DFT results

[r²SCAN] Ag3NbSe4 (space group P-43m, No. 215): energy of formation = -0.50 eV per atom
[r2SCAN+rVV10] Cu2InAlSe4 (space group I-4): energy of formation = -0.63 eV per atom
[r2SCAN+rVV10] VCuAl2 (space group P4/mmm, No. 123): energy of formation = -0.24 eV per atom
[r²SCAN] VCo (space group Pm-3m, No. 221), non-spin-polarized: energy of formation = 0.15 eV per atom
[r2SCAN+rVV10] Pd3Pt4Al (space group I4/mmm, No. 139): energy of formation = -0.38 eV per atom
[r2SCAN+rVV10] CdAsP (space group I212121): energy of formation = -0.13 eV per atom
[r²SCAN] LuNi4As (space group Cmmm, No. 65): energy of formation = -0.49 eV per atom
[r²SCAN] Y2SiP (space group Cmcm): energy of formation = -1.37 eV per atom
[r²SCAN] PrThRh2 (space group Amm2, No. 38): energy of formation = -0.84 eV per atom
[HSE06] AgCuCdSiTe4 (space group I-4, No. 82): energy of formation = -0.30 eV per atom
[r²SCAN] Ta18PdGe11 (space group C2, No. 5): energy of formation = -0.34 eV per atom
[PBEsol] chalcopyrite CuBSe2 (space group I-42d, No. 122): energy of formation = -0.13 eV per atom
[r²SCAN] Os2Ir (space group Cmcm, No. 63): energy of formation = -0.01 eV per atom
[HSE06] Cd2Sn2Sb3P (space group C2): energy of formation = -0.09 eV per atom
[r2SCAN+rVV10] Gd3Bi2O8 (space group Cm): energy of formation = -2.66 eV per atom
[r2SCAN+rVV10] GeCl2F2 (space group C2/c, No. 15): energy of formation = -1.84 eV per atom
[r²SCAN] Ti6SnBi (space group Amm2, No. 38): energy of formation = -0.24 eV per atom
[r²SCAN] Sr7MnRu8F48 (space group P1, No. 1): energy of formation = -2.79 eV per atom
[optB86b-vdW] Ge7RuF32 (space group I-43m, No. 217): energy of formation = -2.28 eV per atom
[r²SCAN] Ti2W (space group C2/m, No. 12): energy of formation = 0.04 eV per atom
[r2SCAN0] Ba8Zr7TiO24 (space group P4mm): energy of formation = -3.63 eV per atom
[r²SCAN] Zr3P (space group P42/n, No. 86), non-spin-polarized: energy of formation = -0.94 eV per atom
[r²SCAN] Ba3Sr4O7 (space group R-3m, No. 166): energy of formation = -2.87 eV per atom
[r²SCAN] Dy3U2Ru4 (space group I4/mmm, No. 139): energy of formation = -0.41 eV per atom